Crystal	Case	Method	Remark	E$_{seg}$ vs. substitutional solute in bulk Cu (E$_{seg}$ < 0: segregation favored) [eV]
Pd at the Σ11 (332)[1-10] symmetric tilt grain boundary in fcc Cu	substituting on the most open Cu site, one solute atom per 1.20 nm²	r2SCAN	this method missed its lab check	-0.26